r2SCAN+rVV10 run on clean Cu2O(111) slab, surface O atom (bonded to 3 Cu, and to Si of the adsorbate; 0.1 Å above the adsorbate-free surface's top heavy atom) beside reacted Si(nPr)Cl3 (split into C3H7Cl2Si (on Cu and O) and Cl (on Cu)), θ = 0.81 nm⁻² (remark: another termination may be more stable; the surface is metastable, as it has a lower form; includes a rearrangement of the slab; other products may be lower) finished: O-Cu bond length (min) = 1.94 Å, largest bonded O–Cu distance = 2.01 Å, O–Si bond length to the adsorbate = 1.62 Å